DFT results

[ωB97M-V//ωB97X-D3(BJ)] the gas-phase dissociation Ru(dmae)⁺ → Ru + dmae⁺ (rearranged), dmae: 2-dimethylaminoethoxo (remark: not checked against measurements; an atom's spin-orbit lowering may be too small): 0 K dissociation energy = 2.53 eV
[ωB97M-V//ωB97X-D3(BJ)] gas-phase dissociation SiMe(OMe)⁺ → Si(OMe)⁺ + CH3 (remark: not checked against measurements): 0 K dissociation energy = 1.32 eV
[ωB97M-V//ωB97X-D3(BJ)] gas-phase dissociation SiMe2(OSiH3)⁻ → SiMe2⁻ + SiH3O (remark: not checked against measurements): 0 K dissociation energy = 5.34 eV
[ωB97M-V//ωB97X-D3(BJ)] gas-phase dissociation CuCp(PF3)⁺ → Cu(PF3)⁺ + Cp (remark: not checked against measurements): 0 K dissociation energy = 2.39 eV
[ωB97M-V//ωB97X-D3(BJ)] gas-phase dissociation WF5(SMe)⁻ → WF4(SMe)⁻ + F (remark: not checked against measurements; a ground state's spin is unsure): 0 K dissociation energy = 5.39 eV
[ωB97M-V//ωB97X-D3(BJ)] dissociation of RhHF₂⁻ into RhF₂⁻ and H in the gas phase (remark: not checked against measurements): 0 K dissociation energy = 2.48 eV
[ωB97M-V//ωB97X-D3(BJ)] the gas-phase dissociation nPr⁺ (rearranged) → CH3CH2CH⁺ (rearranged) + H, parent molecule: propyl radical (remark: not checked against measurements): 0 K dissociation energy = 3.74 eV
[ωB97M-V//ωB97X-D3(BJ)] gas-phase dissociation Zr(OiPr)⁺ → Zr + OiPr⁺ (rearranged) (remark: not checked against measurements; an atom's spin-orbit lowering may be too small): 0 K dissociation energy = 4.50 eV
[ωB97M-V//ωB97X-D3(BJ)] gas-phase dissociation SnCl2(PMe3)⁺ → SnCl(PMe3)⁺ + Cl (remark: not checked against measurements): 0 K dissociation energy = 2.02 eV
[ωB97M-V//ωB97X-D3(BJ)] gas-phase dissociation SnH2(vinyl)⁺ → SnH(vinyl) + H⁺ (remark: not checked against measurements): 0 K dissociation energy = 8.41 eV
[ωB97M-V//ωB97X-D3(BJ)] dissociation of CFBrI⁻ into CFI⁻ and Br in the gas phase (remark: not checked against measurements): 0 K dissociation energy = 2.80 eV
[ωB97M-V//ωB97X-D3(BJ)] the gas-phase dissociation Mo(C6H6)(CO)2⁻ → Mo(CO)2⁻ + C6H6 (remark: not checked against measurements): 0 K dissociation energy = 2.91 eV
[ωB97M-V//ωB97X-D3(BJ)] the gas-phase dissociation SiMe(OEt)2⁺ → SiMe(OEt)⁺ + OEt (remark: not checked against measurements; a structure keeps a stray imaginary mode): 0 K dissociation energy = 5.33 eV
[ωB97M-V//ωB97X-D3(BJ)] the gas-phase dissociation CuF(vtms)⁺ (rearranged) → CuF + SiMe3(vinyl)⁺, vtms: vinyltrimethylsilane (remark: not checked against measurements; the double hybrid and the other functionals disagree): 0 K dissociation energy = 2.30 eV
[ωB97M-V//ωB97X-D3(BJ)] formation of the AlCl⁻ product ion from gas-phase AlCl(NH₂)⁻ by NH₂ loss (remark: not checked against measurements): 0 K dissociation energy = 4.08 eV
[ωB97M-V//ωB97X-D3(BJ)] dissociation of gaseous SF₃⁺ into SF₂ and F⁺ (remark: not checked against measurements): 0 K dissociation energy = 11.62 eV
[ωB97M-V//ωB97X-D3(BJ)] gas-phase dissociation Ir(thd)(CO)⁻ → Ir(CO) + thd⁻, thd: 2,2,6,6-tetramethyl-3,5-heptanedionato (remark: not checked against measurements): 0 K dissociation energy = 2.45 eV
[ωB97M-V//ωB97X-D3(BJ)] the gas-phase dissociation CF3CH=CHF⁺ → CF3CCHF + H⁺, parent molecule: (E)-1,3,3,3-tetrafluoropropene (remark: not checked against measurements): 0 K dissociation energy = 7.78 eV
[ωB97M-V//ωB97X-D3(BJ)] the gas-phase dissociation Al(NEtMe)3⁺ → Al(NEtMe)2 + NEtMe⁺ (rearranged) (remark: not checked against measurements): 0 K dissociation energy = 1.89 eV
[ωB97M-V//ωB97X-D3(BJ)] the gas-phase dissociation FeOBr2⁺ (rearranged) → FeBr2⁺ + O (remark: not checked against measurements; the double hybrid and the other functionals disagree): 0 K dissociation energy = 2.52 eV
[ωB97M-V//ωB97X-D3(BJ)] the gas-phase dissociation Si2F6⁻ → SiF3SiF2 + F⁻, parent molecule: hexafluorodisilane (remark: not checked against measurements): 0 K dissociation energy = 4.09 eV
[ωB97M-V//ωB97X-D3(BJ)] gas-phase dissociation BCl(OMe)⁺ → B(OMe)⁺ + Cl (remark: not checked against measurements): 0 K dissociation energy = 5.65 eV
[ωB97M-V//ωB97X-D3(BJ)] gas-phase dissociation Pd(acac)2⁺ → Pd(acac)⁺ + acac, acac: acetylacetonato (remark: not checked against measurements): 0 K dissociation energy = 3.14 eV
[ωB97M-V//ωB97X-D3(BJ)] gas-phase dissociation InH2(NEt2)⁻ → InH(NEt2)⁻ + H (remark: not checked against measurements): 0 K dissociation energy = 1.86 eV